Simulation summary

## carbon [Fd3̄m, cubic], substitutional Ru, charge -1, spin 1/2, about C3v symmetry, nucleus: Ru with 12 C at 1.81 to 2.58 Å, part of the defect and with the most spin
PBEsol on HSE06 geometries results
remark: not checked against measurements
¹⁰¹Ru NQCC (eQV_zz/h): -270 MHz